First-principles data

Task: estimate the HSE06@PBE result for the (11-20) InGaAl2N4 surface (P3m1) (8.1 Å slab).
Answer: theoretical minimum direct band gap 2.289 eV

Task: estimate the GGA-PBEsol result for W2Co3Ir (R-3m).
Answer: heat of formation 0.0 eV per atom

Task: estimate the GGA-PBEsol result for the (001) germanium-I surface (H-capped slab of thickness 5.7 Å).
Answer: electron affinity 3.3 eV

Task: estimate the GGA-PBEsol result for the (10-10) Rb2LiRhCl6 surface (P-3m1) (6.0 Å slab).
Answer: surface energy per unit area 0.1 J m-2

Q: What does PW91 give for the (11-20) surface of MgCd2ZnS4 (P3m1) (4.0 Å film)?
A: The ionisation energy is 6.4 eV.

Q: What does LDA give for a sheet of BiSb3Se4Te2 (Pm) (number of layers: 2)?
A: The theoretical minimum direct band gap is 0.481 eV.

Task: estimate the PBE0@PBE result for a sheet of GeSb2S4 (remark: doubtful).
Answer: ionisation energy 6.6 eV

Task: estimate the PET-OMat-S+D3(BJ) (machine-learned potential) result for a sheet of beta-gallium(II) sulfide (P63/mmc) (number of layers: 3).
Answer: energy of cleavage 0.3 J m-2

Task: estimate the r²SCAN result for Ge substituting for Al (14-fold site) in IrCu2Al3 (C2/m) (1 in 12).
Answer: density of states N(E) averaged over approximately E_F ± 0.4 eV 0.258 states/eV per atom

Task: estimate the PET-OMat-S (machine-learned potential) result for the (11-20) Hg2AsI surface (R3m) (4.5 Å slab).
Answer: surface energy per unit area 0.0 J m-2

Q: What does BLYP give for a (100)-oriented surface of lautite (CuAsS) (16.9 Å slab)?
A: The electron affinity is 4.0 eV.

Q: What does GGA-PBE give for the (11-20) HfAuGa surface (P-6m2) (8.9 Å slab)?
A: The work function Φ is 4.6 eV.